Calculated properties

crystal	space group	system	functional	remark	result	lab value
InGaS₃	P3̄m1	-	r2SCAN+rVV10	-	total magnetic moment per atom 0.00 μB per atom	-
BeGa2I4	P21/c	-	r2SCAN+rVV10	-	V/N 33.9 Å3/atom	-
PON	P2₁2₁2₁	NSP calculation	r2SCAN	-	V/N 12.2 Å3/atom	-
Au/Ag/Pd(111) at +1.5% strain	-	-	RPBE	-	d-band centroid -3.51 eV; lowest energy of exchange with the subsurface layer 0.05 eV; dissolution potential 1.56 V	-
Si grown at 1200 °C and doped with Ga to 10^19.71 cm⁻³	-	-	our DFT code (r2SCAN)	in holes, at the solubility limit	log₁₀(doping limit/cm⁻³) 20.51	-
CsBa3Pb2F11	Cm	-	r2SCAN	-	V/N 21.0 Å3/atom	-
surface of HO-Si-Si-H dimer units	-	-	VASP (PBE, initial state)	-	Si 2p CLS (left atom) 0.55 eV; right-atom Si 2p BE shift -0.09 eV	-
chalcopyrite ZnSiAs₂	-	-	HSE06+D3	-	theoretical smallest direct gap 1.70 eV; density ρ 4.86 g cm⁻³; E_hull (compound itself excluded from the hull) -101 meV per atom	smallest direct gap = 2.13 eV (chalcopyrite, 298 K), density = 4.69 g/cm³ (298 K, pycnometry)
threefold vacancy beside two Sn in polar HfO2 at Δμ(O) = −2 eV	-	-	our DFT code (r2SCAN, Freysoldt)	-	trap depth of the first electron 2.90 eV; optical detrapping energy of the first captured electron 4.33 eV; binding energy (BE) 0.473 eV	-
Na₂SnTeO₆	P2₁/c	-	HSE06	-	theoretical band gap 3.11 eV	-
NiPdBi₂	Pmma	-	r2SCAN	-	total magnetic moment per atom 0.00 μB per atom	-
RbSc(HPO₃)₂	P3̄m1	-	r2SCAN	-	total magnetic moment per atom 0.00 μB per atom	-